r²SCAN+rVV10 with HSE06 band edges predicts that Cd-site La in cadmoselite (cadmium selenide) (remark: further charges may be stable) has an E(+/0) - E_VBM of 1.57 eV and an E_CBM - E(+/0) of 0.02 eV.

HSE06 predicts that C-site S next to the O interstitial in 4H-silicon carbide [P6_3mc] (remark: S_C–O_i(+2) is lower with its parts further apart) has an E(2+/0) - E_VBM of 1.43 eV and an E_CBM - E(2+/0) of 1.71 eV.

r²SCAN with HSE06 band edges predicts that S vacancy in Zn5SeS4 [I-4m2] (site 4f at 0 0.5 0.65) has an E(2+/0) - E_VBM of 1.50 eV, an E_CBM - E(2+/0) of 1.55 eV, an E(0/-) - E_VBM of 2.66 eV, an E_CBM - E(0/-) of 0.39 eV, an E(-/2-) - E_VBM of 2.69 eV and an E_CBM - E(-/2-) of 0.35 eV.

DD-RSH-CAM gives N on O's site in Na2LuMoO4(PO4) [Ibca] (site 16f at 0.04 0.13 0.77) (remark: further charges may be stable) an E(0/-) - E_VBM of 4.23 eV and an E_CBM - E(0/-) of 3.96 eV.

DD-RSH-CAM predicts that an Ag antisite on the Zn site in wurtzite-kesterite Ag2S4SiZn (remark: further charges may be stable) has an E(+/0) - E_VBM of 0.33 eV, an E_CBM - E(+/0) of 3.21 eV, an E(0/-) - E_VBM of 0.79 eV and an E_CBM - E(0/-) of 2.75 eV.

HSE06 predicts that a Cd vacancy in CdGaSSb [R3m] has an E(0/-) - E_VBM of 0.03 eV, an E_CBM - E(0/-) of 0.88 eV, an E(-/2-) - E_VBM of 0.12 eV and an E_CBM - E(-/2-) of 0.79 eV.

r²SCAN+rVV10 with HSE06 band edges gives a H vacancy in C10H12La2O16 [P2_1/c] (at (0.3, 0.72, 0.01) on a 4e lattice site) an E(+/0) - E_VBM of 1.49 eV, an E_CBM - E(+/0) of 4.05 eV, an E(0/-) - E_VBM of 3.70 eV and an E_CBM - E(0/-) of 1.84 eV.

HSE06 predicts that O-site Cl in Bi2Ge3O9 [P6_3/m] has an E(+/-) - E_VBM of 3.42 eV and an E_CBM - E(+/-) of 1.11 eV.

r²SCAN with HSE06 band edges predicts that the Cu interstitial in diamond-cubic germanium has an E(+/0) - E_VBM of 0.76 eV and an E_CBM - E(+/0) of 0.00 eV. In experiments on Ge (Fd-3m), the defect level above the valence band is 0.23 eV (for Cu, interstitial Cu, deep donor, level H3, p-type, DLTS).

HSE06 gives a Cu vacancy in AsCuO4 [C2/m] an E(2+/0) - E_VBM of 0.89 eV, an E_CBM - E(2+/0) of 1.26 eV, an E(0/-) - E_VBM of 2.02 eV and an E_CBM - E(0/-) of 0.12 eV.

r2SCAN gives a vacancy of Si next to interstitial Li in diamond cubic Si [Fd-3m] (remark: the atom fills the vacancy) an E(+/0) - E_VBM of 0.00 eV, an E(0/-) - E_VBM of 0.50 eV and an E(-/2-) - E_VBM of 0.77 eV.

HSE06 gives Zn-site Li in Cd2Te3Zn [Cc] an E(0/-) - E_VBM of 0.05 eV and an E_CBM - E(0/-) of 1.71 eV.

r²SCAN with HSE06 band edges predicts that O on N's site in LiN3 [C2/m] (site 4i at 0.38 0 0.26) has an E(+/0) - E_VBM of 1.78 eV, an E_CBM - E(+/0) of 3.24 eV, an E(0/-) - E_VBM of 2.30 eV, an E_CBM - E(0/-) of 2.72 eV, an E(-/2-) - E_VBM of 4.63 eV and an E_CBM - E(-/2-) of 0.39 eV.

DD-RSH-CAM predicts that N on Se's site in Hf2N2Se [P63/mmc] has an E(0/-) - E_VBM of 0.01 eV and an E_CBM - E(0/-) of 1.54 eV.

DD-RSH-CAM gives an O vacancy in Cu2La2O2STe [P4mm] (remark: further charges may be stable) an E(2+/+) - E_VBM of 0.73 eV, an E_CBM - E(2+/+) of 1.86 eV, an E(+/0) - E_VBM of 1.73 eV and an E_CBM - E(+/0) of 0.85 eV.

HSE06 predicts that O-site Cl in Sm(IO3)3 (samarium iodate) [P2_1/c] (at (0.36, 0.66, 0.05) on a 4e lattice site) (remark: 4f levels left out) has an E(+/0) - E_VBM of 2.08 eV, an E_CBM - E(+/0) of 2.91 eV, an E(0/-) - E_VBM of 3.08 eV and an E_CBM - E(0/-) of 1.92 eV.

r²SCAN with HSE06 band edges gives a native F interstitial in F6PtZn [R-3] (remark: further charges may be stable) an E(0/-) - E_VBM of 2.46 eV and an E_CBM - E(0/-) of 1.90 eV.

DD-RSH-CAM predicts that Si on P's site in BaP3 [C2/m] (site 4i at 0.41 0 0.02) (remark: further charges may be stable) has an E(+/-) - E_VBM of 0.64 eV and an E_CBM - E(+/-) of 0.56 eV.

r²SCAN+rVV10 with HSE06 band edges gives a Te vacancy in CdHgTe2 [Pmn2_1] (site 2a: 0 0.08 0.37) (remark: further charges may be stable) an E(2+/0) - E_VBM of 0.23 eV and an E_CBM - E(2+/0) of 0.49 eV.

HSE06 predicts that O-site N in La2O2Te (lanthanum oxytelluride) [I4/mmm] has an E(0/-) - E_VBM of 0.02 eV and an E_CBM - E(0/-) of 2.76 eV.

r²SCAN+rVV10 with HSE06 band edges gives the H interstitial in α-arsenic(III) selenide an E(+/-) - E_VBM of 1.07 eV and an E_CBM - E(+/-) of 0.93 eV.

DD-RSH-CAM gives Zn-site Al in MgN2Zn2 [P-3m1] an E(+/0) - E_VBM of 1.62 eV and an E_CBM - E(+/0) of 0.00 eV.

r²SCAN+rVV10 with HSE06 band edges predicts that Ca-site La in AcAgCaTe3 [P2_1/m] has an E(+/0) - E_VBM of 1.45 eV and an E_CBM - E(+/0) of 0.03 eV.

r²SCAN with HSE06 band edges gives O on N's site in InGa3N4 [Cm] (site 2a at 0.43 0 0.74) an E(+/0) - E_VBM of 2.16 eV and an E_CBM - E(+/0) of 0.02 eV.

HSE06 gives Zn-site Na next to O-site S in wurtzite zinc(II) oxide (remark: Na_Zn–S_O(+5) can rearrange into a lower defect; the host may rearrange around Na_Zn–S_O(+5); Na_Zn–S_O(+5) may not be converged) an E(5+/3+) - E_VBM of 0.61 eV and an E_CBM - E(5+/3+) of 1.92 eV.

DD-RSH-CAM gives N on O's site in Sr2TiO3F2 [P4/nmm] (site 4f at 0.75 0.25 0.29) an E(0/-) - E_VBM of 3.39 eV and an E_CBM - E(0/-) of 2.76 eV.

r2SCAN gives B-site C next to N-site O in BN (boron nitride) [F-43m] (remark: C_B–O_N(-3) has rearranged away from the named sites; some electrons of C_B–O_N(-3) may be the host's own) an E(-/3-) - E_VBM of 5.08 eV.

HSE06 predicts that Mg on Al's site next to interstitial Cu in alpha-Al2O3 [R-3c] (remark: Mg_Al–Cu_i can rearrange into a lower defect) has an E(+/0) - E_VBM of 3.26 eV and an E_CBM - E(+/0) of 4.84 eV.

DD-RSH-CAM gives the H interstitial in AsSiTe3 [R-3] an E(+/-) - E_VBM of 0.18 eV and an E_CBM - E(+/-) of 0.77 eV.

r²SCAN with HSE06 band edges predicts that N-site O in beta-strontium imide has an E(+/-) - E_VBM of 2.06 eV and an E_CBM - E(+/-) of 1.12 eV.

HSE06 gives As vacancy in Rb2Mg5As4 [Cmcm] (site 8f at 0 0.27 0.1) an E(3+/2+) - E_VBM of 0.01 eV, an E_CBM - E(3+/2+) of 2.09 eV, an E(2+/+) - E_VBM of 0.40 eV, an E_CBM - E(2+/+) of 1.70 eV, an E(+/0) - E_VBM of 1.81 eV and an E_CBM - E(+/0) of 0.29 eV.

r²SCAN+rVV10 with HSE06 band edges gives Al on Zn's site in Cd4ZnTe5 [R3m] an E(+/0) - E_VBM of 1.56 eV and an E_CBM - E(+/0) of 0.01 eV.